{"compound": "GeSi2O6", "space_group": "C2, no. 5", "system": "+1% biaxial strain in the (001) plane, other dimensions held", "method": "DFT (PBE)", "average nearest-neighbor distance ⟨dNN⟩ [angstrom]": 1.645, "shortest center-to-vertex distance in the Ge coordination polyhedron [angstrom]": 1.753, "longest Ge bond length in the first coordination shell [angstrom]": 1.755}
{"compound": "Li2SeO", "space_group": "P63mc", "system": "on the lattice of Li2SO", "method": "DFT-LDA", "average nearest-neighbor distance ⟨dNN⟩ [angstrom]": 2.061, "avg. 1NN shell distance (Se site) [angstrom]": 1.921}
{"compound": "NaLuS2", "space_group": "R-3m", "system": "on the lattice of NaSmS2", "method": "DFT-LDA", "average nearest-neighbor distance ⟨dNN⟩ [angstrom]": 2.753, "average Lu-site bond length (6 nearest neighbors) [angstrom]": 2.697}
{"compound": "ScAsSe2Te", "space_group": "R3m", "system": "on the lattice of ScSbSe2Te", "method": "PBE+D3(BJ)", "average nearest-neighbor distance ⟨dNN⟩ [angstrom]": 2.749, "average As-site bond length (6 nearest neighbors) [angstrom]": 2.871}
{"compound": "FeNiTe2", "space_group": "P-3m1, no. 164", "system": "-4.5% biaxial strain in the (10-10) plane, other dimensions held", "method": "DFT (PBEsol)", "average nearest-neighbor distance ⟨dNN⟩ [angstrom]": 2.489, "shortest center-to-vertex distance in the Ni coordination polyhedron [angstrom]": 2.489, "longest Ni bond length in the first coordination shell [angstrom]": 2.570}
{"compound": "GeBi2Te4", "system": "sheet, +1% biaxial strain in its plane", "method": "DFT (PBEsol)", "average nearest-neighbor distance ⟨dNN⟩ [angstrom]": 3.005, "geometric thickness (center to center of the outermost atoms) [angstrom]": 11.00, "shortest center-to-vertex distance in the Bi coordination polyhedron [angstrom]": 3.031, "longest Bi bond length in the first coordination shell [angstrom]": 3.226}
{"compound": "ScInGa2O6", "space_group": "R3, no. 146", "system": "+2% uniaxial strain along [1-100], other dimensions held", "method": "DFT (PBEsol)", "average nearest-neighbor distance ⟨dNN⟩ [angstrom]": 1.979, "shortest center-to-vertex distance in the In coordination polyhedron [angstrom]": 2.120, "longest In bond length in the first coordination shell [angstrom]": 2.267}
{"compound": "calcium titanate (CaTiO3)", "space_group": "Pm-3m, no. 221", "system": "on the lattice of CaZrO3", "method": "r2SCAN meta-GGA", "average nearest-neighbor distance ⟨dNN⟩ [angstrom]": 2.228, "average Ti-site bond length (6 nearest neighbors) [angstrom]": 2.057}
{"compound": "MoSiC2", "space_group": "P63mc", "system": "+2% biaxial strain in the (0001) plane, other dimensions held", "method": "DFT (PBE)", "average nearest-neighbor distance ⟨dNN⟩ [angstrom]": 1.964, "shortest center-to-vertex distance in the Si coordination polyhedron [angstrom]": 1.920, "longest Si bond length in the first coordination shell [angstrom]": 1.972}
{"compound": "WS2", "space_group": "P63/mmc", "system": "+2.4% biaxial strain in the (0001) plane, other dimensions held", "method": "PBE+D3(BJ)", "average nearest-neighbor distance ⟨dNN⟩ [angstrom]": 2.424, "shortest center-to-vertex distance in the W coordination polyhedron [angstrom]": 2.424, "longest W bond length in the first coordination shell [angstrom]": 2.424}
{"compound": "MnPtPdNi", "space_group": "Pmmm, no. 47", "system": "+5.4% shear strain between [001] and [100]", "method": "DFT (PBEsol)", "average nearest-neighbor distance ⟨dNN⟩ [angstrom]": 2.572, "shortest center-to-vertex distance in the Pd coordination polyhedron [angstrom]": 2.572, "longest Pd bond length in the first coordination shell [angstrom]": 2.715}
{"compound": "CaCuCl4", "system": "two-dimensional structure", "method": "DFT (PBEsol)", "average nearest-neighbor distance ⟨dNN⟩ [angstrom]": 2.440, "geometric thickness (center to center of the outermost atoms) [angstrom]": 2.753, "a-axis lattice constant [angstrom]": 3.817, "b [angstrom]": 6.401, "average Cu-site bond length (6 nearest neighbors) [angstrom]": 2.454}